At the r²SCAN level, AlHgAg2Sc4 in #12 shows a density of states within about 0.4 eV of the Fermi level of 0.759 states/eV per atom.
According to TM, CeSeF in P4/nmm has a density of states within about 0.4 eV of the Fermi level of 1.164 states/eV per atom, a spin polarisation near the Fermi level of 97.24 % and a largest spin moment on one atom of 0.964 μB.
According to rMS-RPBEl, a niobium atom occupying a tantalum lattice site in Ir2TaTi in #123 (1/8 substitution) has a density of states within about 0.4 eV of the Fermi level of 0.517 states/eV per atom.
At the HSE06 level, Cr3Se4 in #2 shows a density of states within about 0.4 eV of the Fermi level of 0.015 states/eV per atom and a largest spin moment on one atom of 3.452 μB. As measured, Cr3Se4 (C2/m) has an ordered moment of 4 μB (for Cr, 4.2 K, Cr I site).
At the r²SCAN level, PtRh2ScB in #123 shows a density of states within about 0.4 eV of the Fermi level of 0.142 states/eV per atom.
According to r2SCAN+rVV10, a neutral aluminum antisite on the manganese site in Al2Mn2LaC in #123 (supercell of 24 atoms) has a density of states within about 0.4 eV of the Fermi level of 0.455 states/eV per atom, a spin polarisation near the Fermi level of 11.15 %, a net spin moment of the cell of 17.3 μB and a largest spin moment on one atom of 2.849 μB.
According to OFR2, a neutral oxygen vacancy (6-fold site) in GaBa3O5 in #140 (supercell of 36 atoms) has a density of states within about 0.4 eV of the Fermi level of 0.721 states/eV per atom.
At the rMS-RPBEl level, W3Nb5 in #123 shows a density of states within about 0.4 eV of the Fermi level of 0.916 states/eV per atom.
At the LDA level, a neutral Ti interstitial in Ti5Ge2Sb in I4/mcm (32-atom cell) shows a density of states within about 0.4 eV of the Fermi level of 0.940 states/eV per atom.
According to PBEsol, a mercury atom occupying an aluminum lattice site in Al2C in #194 (1/36 substitution) has a density of states within about 0.4 eV of the Fermi level of 0.092 states/eV per atom.
According to HSE12s, a lead atom occupying a silver lattice site in SnAg2Ba5 in #69 (1/8 substitution) has a density of states within about 0.4 eV of the Fermi level of 0.818 states/eV per atom.
At the PBEsol level, a neutral silver vacancy in InCu4Ag in #216 (supercell of 24 atoms) shows a density of states within about 0.4 eV of the Fermi level of 0.358 states/eV per atom.
According to LDA, In2NiY6 in #189 has a density of states within about 0.4 eV of the Fermi level of 1.375 states/eV per atom.
According to HSE06, a neutral zinc antisite on the tin site (9-fold site) in Sn4ZnCo2 in #166 (supercell of 28 atoms) has a density of states within about 0.4 eV of the Fermi level of 0.406 states/eV per atom.
At the PBEsol level, Ag3Pd5 in #69 shows a density of states within about 0.4 eV of the Fermi level of 0.919 states/eV per atom.
According to HSE06, an aluminum atom occupying a gallium lattice site (8-fold site) in Ga3Ni4Mg in #166 (1/12 substitution) has a density of states within about 0.4 eV of the Fermi level of 0.300 states/eV per atom.
At the SOGGA level, a niobium atom occupying a hafnium lattice site in 1T-hafnium(IV) telluride (1/9 substitution) shows a density of states within about 0.4 eV of the Fermi level of 0.364 states/eV per atom.
According to r²SCAN, a selenium atom occupying a nitrogen lattice site in AuMg3N in #221 (1/8 substitution) has a density of states within about 0.4 eV of the Fermi level of 0.301 states/eV per atom.
At the PBEsol level, a silver atom occupying a nickel lattice site in L10 PtNi in #123 (x_Ag = 6.25%) shows a density of states within about 0.4 eV of the Fermi level of 1.474 states/eV per atom, a spin polarisation near the Fermi level of -33.23 %, a net spin moment of the cell of 15.59 μB and a largest spin moment on one atom of 0.754 μB.
At the PBEsol level, a neutral indium antisite on the silver site in In3AgZr5 in #193 (supercell of 36 atoms) shows a density of states within about 0.4 eV of the Fermi level of 0.904 states/eV per atom.
According to HSE06, Mn4GeS8 in #166 has a density of states within about 0.4 eV of the Fermi level of 0.239 states/eV per atom, a spin polarisation near the Fermi level of 94.18 % and a largest spin moment on one atom of 4.325 μB.
At the HSE06 level, Mo2CrRuN4 in P3m1 shows a density of states within about 0.4 eV of the Fermi level of 0.439 states/eV per atom.
At the PBEsol level, a neutral gold antisite on the chromium site in Au3Cr in #139 (supercell of 32 atoms) shows a density of states within about 0.4 eV of the Fermi level of 0.347 states/eV per atom, a spin polarisation near the Fermi level of 3.71 %, a net spin moment of the cell of 4.609 μB and a largest spin moment on one atom of 3.690 μB.
At the r²SCAN level, N substituting for O in Ba2YbReO6 in Fm-3m (1 in 24) (remark: doubtful: the run may have ended in a false, metastable or unconverged electronic or spin state) shows a density of states within about 0.4 eV of the Fermi level of 0.934 states/eV per atom.
According to HISS, a tellurium atom occupying a sulfur lattice site (site 3 of 4) in In5S7 in #12 (1/21 substitution) has a density of states within about 0.4 eV of the Fermi level of 0.078 states/eV per atom.
At the HSE06 level, PbSnTa6 in #210 shows a density of states within about 0.4 eV of the Fermi level of 0.733 states/eV per atom.
According to r2SCAN+D3(BJ)-ATM, a neutral platinum antisite on the sulfur site in PtSTe in #12 (supercell of 36 atoms) has a density of states within about 0.4 eV of the Fermi level of 0.211 states/eV per atom.
According to optB88-vdW, PdLaP in #194 (remark: doubtful) has a density of states within about 0.4 eV of the Fermi level of 0.383 states/eV per atom.
According to r²SCAN, an oxygen atom occupying a sulfur lattice site in La3Se2S in #164 (1/4 substitution) has a density of states within about 0.4 eV of the Fermi level of 0.565 states/eV per atom.
According to r²SCAN, Ru2IrCuAl4 in P4/mmm has a density of states within about 0.4 eV of the Fermi level of 0.298 states/eV per atom.
According to r²SCAN, a neutral nickel antisite on the cobalt site (next to 8 Co and 4 Fe) in NiCo5Fe2 in #139 (supercell of 32 atoms) (remark: doubtful: two programs disagree under PBEsol) has a density of states within about 0.4 eV of the Fermi level of 0.718 states/eV per atom and a spin polarisation near the Fermi level of -64.47 %.
According to r2SCAN+rVV10, Zr2Ti2CrN5 in R3m has a density of states within about 0.4 eV of the Fermi level of 0.329 states/eV per atom, a spin polarisation near the Fermi level of -7.48 % and a largest spin moment on one atom of 2.400 μB.